{"formula": "ordered Mg0.5Cd0.25Zn0.25Se", "sg": "I-42m", "xc": "GW (G₀W₀@r2SCAN)", "calculated minimum direct band gap [eV]": 3.30, "spectral weight of the quasiparticle peak at the VBM": 0.78, "Z factor at the conduction band edge": 0.81, "calculated SOC-corrected band gap [eV]": 3.18, "calculated smallest direct gap including spin–orbit coupling (SOC) [eV]": 3.18}
{"formula": "La2H2ICl3", "sg": "P3m1", "xc": "r2SCAN+rVV10", "V/N [Å^3/atom]": 24.4}
{"formula": "CeFeGe3", "sg": "I4mm", "xc": "r2SCAN", "ε2 at 0.5 eV excluding the intraband (Drude) term": 45, "ε2 at 0.75 eV excluding the intraband (Drude) term": 38, "ε2 at 1 eV excluding the intraband (Drude) term": 29, "ε2 at 1.25 eV excluding the intraband (Drude) term": 36, "ε2 at 1.5 eV excluding the intraband (Drude) term": 27, "ε2 at 2 eV excluding the intraband (Drude) term": 21}
{"formula": "radium strontium cobalt oxide (RaSr2CoO5)", "sg": "I4/mcm", "xc": "r2SCAN+U", "mass per unit volume [g/cm^3]": 6.31, "ΔEf with SOC [eV/atom]": -2.413}
{"formula": "scandium aluminum boride (ScAl2B6)", "sg": "P6/mmm", "xc": "r2SCAN", "second-order elastic constant C11 [GPa]": 548, "second-order elastic constant C12 [GPa]": 106, "second-order elastic constant C13 [GPa]": 25.3, "second-order elastic constant C33 [GPa]": 397, "second-order elastic constant C44 [GPa]": 83.1}
{"formula": "Zr5Sn2Si2", "sg": "Cmce", "xc": "r2SCAN", "average volume of zirconium atoms by Bader partitioning [Å^3]": 16.2, "average volume of tin atoms by Bader partitioning [Å^3]": 31.3, "average volume of silicon atoms by Bader partitioning [Å^3]": 22.6}
{"formula": "MnNi9Ga2", "sg": "P4/mmm", "xc": "r2SCAN", "shear modulus [GPa]": 91.4, "modulus of elasticity [GPa]": 237, "Poisson's ratio (μ)": 0.30, "mass per unit volume [g/cm^3]": 9.00, "bulk modulus under hydrostatic loading [GPa]": 195, "universal anisotropic index": 1.2}
{"formula": "Sc3Zn2Ga intermetallic", "sg": "P4/mmm", "xc": "r2SCAN", "optical reflectivity R at 450 nm [%]": 48, "optical reflectivity R at 550 nm [%]": 54, "optical reflectivity R at 633 nm [%]": 56, "optical reflectivity R at 650 nm [%]": 56}